DFT results

When orthorhombic Pt2Mn (Immm) is calculated with SCAN (remark: not the ground state), the density of electronic states g(E) within roughly 0.2 eV on either side of the Fermi level is 0.962 states/eV per atom, the average v_F is 3.738 10⁵ m/s, the spin polarization near E_F is 31.55 % and the maximum atom-resolved spin moment is 3.956 μB. When tetragonal ordered In0.5Al0.5Se (I4/mcm) is calculated with HSE, the Debye temperature (elastic) is 243.3 K. When rhombohedral Sc4S (R-3m) (at p = 2 GPa) is calculated with r²SCAN, the calculated electronic band gap is 0.00 eV. We ran B3LYP on trigonal Pb2MgSe3 (P-3m1) and found that its calculated direct gap E_g,dir is 1.531 eV. When cubic perovskite CsYbCl3 (Pm-3m) (+2.4% uniaxial strain along [110]) is calculated with r2SCANh, the calculated electronic band gap is 2.22 eV. We ran SCAN on Ba2ZnWSe6 (Fm-3m) (remark: doubtful: it includes the strain energy of another functional's geometry) and found that its E_form is -0.97 eV atom⁻¹. We ran RS-DDH on rhombohedral Na3TeO3F3 (R3) (at p = 12 GPa) and found that its calculated direct gap E_g,dir is 7.411 eV. When trigonal Pb4CGe3 (P3m1) is calculated with GGA-PBEsol (remark: without LO-TO splitting), the top zone-centre optical mode is 469 cm-1. When monoclinic TaVMg2N4 (P2/m) is calculated with PBEsol+SOC, the magnetic moment per atom is 0.18 μB per atom. When trigonal ZnVBaF6 (P312) is calculated with r2SCAN+D3(BJ), the atomic volume is 15.7 Å3/atom. When hexagonal-diamond Ge (ε_biax = +1.2% in the (11-20) plane) is calculated with GFN1-xTB (tight binding), the E(ε) − E(0) is 2.840 meV atom⁻¹ and the mean in-plane stress (negative in compression) is 1.542 GPa. We ran HSE06+D3(BJ) on rhombohedral Ga3InTe2Se2 (R3m) (ε_biax = -0.5% in the (0001) plane) (remark: without LO-TO splitting) and found that its top zone-centre optical mode is 303 cm-1.